Within r2SCAN, SrCa4(PO4)3F (P63) is found to have a Pugh ratio (K/G) of 1.89, a longitudinal wave speed cL of 6.80 km/s, a speed of sound (transverse waves) of 3.79 km/s, a mean sound velocity vm of 4.22 km/s, a Debye temperature of 538 K and a minimum lattice thermal conductivity of 1.5 W/m·K.

Within r²SCAN+rVV10, NaZn2(SO3)2(OH)·H2O (P-1, #2) is found to have a Pugh ratio (K/G) of 2.24, a longitudinal wave speed cL of 5.04 km/s, a speed of sound (transverse waves) of 2.67 km/s, a mean sound velocity vm of 2.98 km/s, a Debye temperature of 401 K and a minimum lattice thermal conductivity of 1.2 W/m·K.

Ba2CaCu3F14 (C2/c, #15) was studied in r2SCAN, where its Pugh ratio (K/G) equals 2.21, its longitudinal wave speed cL equals 4.81 km/s, its speed of sound (transverse waves) equals 2.55 km/s, its mean sound velocity vm equals 2.85 km/s, its Debye temperature equals 360 K and its minimum lattice thermal conductivity equals 0.99 W/m·K.

Within r²SCAN+rVV10, La2Sc2BiSb (I4mm) (remark: metallic, and in good metals electrons carry most of the heat) is found to have a Pugh ratio (K/G) of 1.89, a longitudinal wave speed cL of 4.01 km/s, a speed of sound (transverse waves) of 2.23 km/s, a mean sound velocity vm of 2.49 km/s, a Debye temperature of 240 K and a minimum lattice thermal conductivity of 0.50 W/m·K.

CrF4 (C2/c) was studied in r²SCAN+U+rVV10, where its Pugh ratio (K/G) equals 1.17, its longitudinal wave speed cL equals 3.93 km/s, its speed of sound (transverse waves) equals 2.49 km/s, its mean sound velocity vm equals 2.74 km/s, its Debye temperature equals 359 K and its minimum lattice thermal conductivity equals 0.96 W/m·K.

Within r2SCAN, Sc2TiZnN (P4/mmm) (remark: metallic, and in good metals electrons carry most of the heat) is found to have a Pugh ratio (K/G) of 1.29, a longitudinal wave speed cL of 7.59 km/s, a speed of sound (transverse waves) of 4.69 km/s, a mean sound velocity vm of 5.17 km/s, a Debye temperature of 615 K and a minimum lattice thermal conductivity of 1.5 W/m·K.

Within r2SCAN, Pd2GaAl8 (C2/m, #12) (remark: metallic, and in good metals electrons carry most of the heat) is found to have a Pugh ratio (K/G) of 1.89, a longitudinal wave speed cL of 6.18 km/s, a speed of sound (transverse waves) of 3.44 km/s, a mean sound velocity vm of 3.83 km/s, a Debye temperature of 453 K and a minimum lattice thermal conductivity of 1.1 W/m·K.

Ag2Au7Ga2 (Immm, #71) was studied in r2SCAN (remark: metallic, and in good metals electrons carry most of the heat), where its Pugh ratio (K/G) equals 5.01, its longitudinal wave speed cL equals 3.23 km/s, its speed of sound (transverse waves) equals 1.28 km/s, its mean sound velocity vm equals 1.45 km/s, its Debye temperature equals 166 K and its minimum lattice thermal conductivity equals 0.48 W/m·K.

Within r2SCAN, FePt6Au (P4/mmm, #123) (remark: metallic, and in good metals electrons carry most of the heat) is found to have a Pugh ratio (K/G) of 3.66, a longitudinal wave speed cL of 4.11 km/s, a speed of sound (transverse waves) of 1.84 km/s, a mean sound velocity vm of 2.08 km/s, a Debye temperature of 249 K and a minimum lattice thermal conductivity of 0.71 W/m·K.

Y2CoPtAl4 (Amm2) was studied in r2SCAN (remark: metallic, and in good metals electrons carry most of the heat), where its Pugh ratio (K/G) equals 1.82, its longitudinal wave speed cL equals 5.35 km/s, its speed of sound (transverse waves) equals 3.01 km/s, its mean sound velocity vm equals 3.35 km/s, its Debye temperature equals 377 K and its minimum lattice thermal conductivity equals 0.90 W/m·K.

Within r²SCAN+rVV10, Mg3In2Se6 (R3) is found to have a Pugh ratio (K/G) of 2.27, a longitudinal wave speed cL of 3.61 km/s, a speed of sound (transverse waves) of 1.90 km/s, a mean sound velocity vm of 2.13 km/s, a Debye temperature of 209 K and a minimum lattice thermal conductivity of 0.45 W/m·K.

MnAl6 (Cmcm, #63) was studied in r2SCAN (remark: metallic, and in good metals electrons carry most of the heat), where its Pugh ratio (K/G) equals 1.32, its longitudinal wave speed cL equals 7.35 km/s, its speed of sound (transverse waves) equals 4.52 km/s, its mean sound velocity vm equals 4.98 km/s, its Debye temperature equals 599 K and its minimum lattice thermal conductivity equals 1.5 W/m·K.